According to DFT (r2SCAN), Ga2Cr3V3 (Pmm2, No. 25) has an average Bader charge of V of 0.50 e, an average Bader charge of Cr of 0.14 e and an average Bader charge of Ga of -0.96 e.
At the DFT (r2SCAN) level, silver metasilicate (P212121, No. 19) shows an average Bader charge of Ag of 0.63 e, an average Bader charge of Si of 3.31 e and an average Bader charge of O of -1.53 e.
According to DFT (r2SCAN), GaInAu (F-43m, No. 216) has an average Bader charge of Au of -1.09 e, an average Bader charge of In of 0.70 e and an average Bader charge of Ga of 0.40 e.
At the DFT (r2SCAN) level, ZnPtRhV (P4mm, No. 99) shows an average Bader charge of V of 1.24 e, an average Bader charge of Rh of -0.81 e, an average Bader charge of Pt of -0.90 e and an average Bader charge of Zn of 0.47 e.
According to r2SCAN+rVV10, C2H8Cl5Hg2N (P21/c) has an average Bader charge of N of -1.11 e, an average Bader charge of H of 0.18 e, an average Bader charge of Hg of 0.92 e, an average Bader charge of C of 0.25 e and an average Bader charge of Cl of -0.53 e.
At the r2SCAN+U+rVV10 level, C12H16I3KMnO15 (P1, No. 1) shows an average Bader charge of K of 0.89 e, an average Bader charge of Mn of 1.62 e, an average Bader charge of H of 0.36 e, an average Bader charge of C of 0.90 e, an average Bader charge of O of -1.22 e and an average Bader charge of I of -0.24 e.
According to r2SCAN+rVV10, Li2GeBr4 (Fdd2, No. 43) has an average Bader charge of Li of 0.91 e, an average Bader charge of Ge of 1.00 e and an average Bader charge of Br of -0.71 e.
According to DFT (r2SCAN), TiCa2Na4P4 (Cc, No. 9) has an average Bader charge of Na of 0.82 e, an average Bader charge of Ca of 1.43 e, an average Bader charge of Ti of 1.51 e and an average Bader charge of P of -1.91 e.
At the r2SCAN+rVV10 level, Suzuki-type MgNa6Br8 shows an average Bader charge of Na of 0.87 e, an average Bader charge of Mg of 1.72 e and an average Bader charge of Br of -0.87 e.
At the r2SCAN+U level, AuUP2O8 (C2/m, No. 12) shows an average Bader charge of Au of 0.55 e, an average Bader charge of U of 3.07 e, an average Bader charge of P of 3.89 e and an average Bader charge of O of -1.42 e.
At the DFT (r2SCAN) level, IrCo3La2As4 (P-4m2, No. 115) shows an average Bader charge of La of 1.55 e, an average Bader charge of Co of -0.04 e, an average Bader charge of Ir of -0.81 e and an average Bader charge of As of -0.54 e.
According to DFT (r2SCAN), W6TaTi (P4/mmm, No. 123) has an average Bader charge of Ti of 1.24 e, an average Bader charge of Ta of 0.76 e and an average Bader charge of W of -0.33 e.
According to DFT (r2SCAN), ZnPtPd2 (P4/mmm, No. 123) has an average Bader charge of Pd of -0.10 e, an average Bader charge of Pt of -0.47 e and an average Bader charge of Zn of 0.67 e.
According to DFT (r2SCAN), MnYbSi (Pnma, No. 62) has an average Bader charge of Yb of 1.33 e, an average Bader charge of Mn of 0.27 e and an average Bader charge of Si of -1.60 e.
At the DFT (r2SCAN) level, InNbTa4 (C2/m, No. 12) shows an average Bader charge of Ta of 0.12 e, an average Bader charge of Nb of 0.20 e and an average Bader charge of In of -0.69 e.
According to DFT (r2SCAN), GaCrTi2 (P4/mmm, No. 123) has an average Bader charge of Ti of 1.04 e, an average Bader charge of Cr of -0.91 e and an average Bader charge of Ga of -1.16 e.